Task: estimate the PBEsol result for the (11-20) InGaSb2 surface (P3m1, #156) (film 11.1 angstroms in thickness).
Answer: electron affinity 3.89 eV

Task: estimate the PBE+D3(BJ) result for a sheet of 3R-zirconium dichloride (R3m, #160) (3 layers thick).
Answer: electron affinity 3.12 eV

Task: estimate the revPBE result for the (001) lanthanum tantalate surface (C2/m, #12) (film 14.2 angstroms in thickness).
Answer: electron affinity 2.41 eV

Q: What does PBE give for the (010) InGaPAs surface (Cm, #8) (film 4.1 angstroms in thickness)?
A: The electron affinity is 3.58 eV.

Q: What does HSE06 give for the (010) In3P2Sb surface (Imm2, #44) (film 13.1 angstroms in thickness)?
A: The electron affinity is 3.96 eV.

Q: What does PBE give for the (001) surface of AlN (Fm-3m) (6.1 Å film)?
A: The electron affinity is 1.72 eV.
In the lab, AlN (P63mc) shows an electron affinity of 1.9 eV.

Q: What does HSE06@PBE give for a sheet of Cd2HgCl6?
A: The electron affinity is 4.54 eV.

Q: What does PBE+D3(BJ) give for the (10-10) wurtzite boron phosphide surface (film 8.3 angstroms in thickness)?
A: The electron affinity is 4.44 eV.

Q: What does AM05 give for the (11-20) surface of NaBiSSe (R3m) (6.1 Å film)?
A: The electron affinity is 3.72 eV.

Q: What does PBE+D3 give for the (100) surface of GaAl4As5 (I-4) (9.0 Å film)?
A: The electron affinity is 4.33 eV.

Task: estimate the r2SCAN+rVV10 result for a sheet of α-molybdenum trioxide (1 ML).
Answer: electron affinity 6.75 eV
As measured, MoO3 (Pnma) has an electron affinity of 6.4 eV.

Q: What does HSE06@PBE give for the (110) Sn2F3I surface (Cmcm, #63) (film 4.1 angstroms in thickness)?
A: The electron affinity is 2.57 eV.

Task: estimate the SCAN result for a sheet of BiSbSTe2.
Answer: electron affinity 4.38 eV

Task: estimate the vdW-DF-cx result for a sheet of TlAlBr4 (C2/m, #12) (1 ML).
Answer: electron affinity 3.58 eV

Q: What does PBEsol give for the (001) theta-alumina surface (film 16.4 angstroms in thickness)?
A: The electron affinity is 3.85 eV.
Experiment gives Al2O3 (amorphous) an electron affinity of 3 eV.

Task: estimate the PBE+D3(BJ) result for a sheet of 1T-hafnium disulfide (P-3m1, #164) (2 layers thick).
Answer: electron affinity 5.18 eV